Q: What does AM05 give for Ni₂Cu₄Al₇Sn in Pm (remark: doubtful: it includes the strain energy of another functional's geometry)?
A: The ΔE_f is -0.20 eV atom⁻¹.

Task: estimate the r2SCAN result for HZn₂PSe₅ in P1̄.
Answer: ΔE_f -0.35 eV atom⁻¹

Q: What does TM give for MnFe2Ni8 in C2/m (remark: doubtful: it includes the strain energy of another functional's geometry)?
A: The ΔE_f is -0.07 eV atom⁻¹.

Task: estimate the PBEsol result for Rb₂TiCl₅ in P4/mmm.
Answer: ΔE_f -1.89 eV atom⁻¹

Q: What does r2SCAN give for Ca₂Ni₃CuSiGe in P3m1?
A: The ΔE_f is -0.45 eV atom⁻¹.

Q: What does PBEsol give for CoRu₂Pd₃ in R32?
A: The ΔE_f is 0.21 eV atom⁻¹.

Task: estimate the r2SCAN result for CoSeS in Pmn2₁ (magnetic ordering: ferromagnetic) (remark: doubtful: it includes the strain energy of another functional's geometry).
Answer: ΔE_f -0.36 eV atom⁻¹

Task: estimate the r2SCAN result for Sc₂Ag₂Cu₂CdIn in P4̄m2.
Answer: ΔE_f -0.27 eV atom⁻¹

Experimentally, CBrN (Pmmn) has a formation enthalpy of 33.58 kcal/mol, or 0.4854 eV/atom (298 K).
Q: What does r2SCAN+D3(BJ) give for CBrN in Pmmn?
A: The ΔE_f is 0.37 eV atom⁻¹.

Q: What does PBEsol give for ScGaGe in Cmcm?
A: The ΔE_f is -0.60 eV atom⁻¹.

Q: What does LDA give for TiNb3CN3 in P3m1 (remark: doubtful: it includes the strain energy of another functional's geometry)?
A: The ΔE_f is -1.34 eV atom⁻¹.

Task: estimate the MACE-MPA-0 (machine-learned potential) result for W3TiS6Te2 in Imm2 (remark: doubtful: it includes the strain energy of another functional's geometry).
Answer: ΔE_f -0.67 eV atom⁻¹

Q: What does revTPSS give for Ga4Al3N3As4 in Imm2 (remark: doubtful: it includes the strain energy of another functional's geometry)?
A: The ΔE_f is -0.29 eV atom⁻¹.

Q: What does LDA give for BeCu₂PbSe₄ in I4̄2m (remark: doubtful: it includes the strain energy of another functional's geometry)?
A: The ΔE_f is -0.30 eV atom⁻¹.

Task: estimate the SevenNet-l3i5 (machine-learned potential) result for KAgO₂ in C2/m.
Answer: ΔE_f -0.67 eV atom⁻¹

Task: estimate the PET-OMat-S (machine-learned potential) result for NaNi₂In₂ in C2/m.
Answer: ΔE_f 0.00 eV atom⁻¹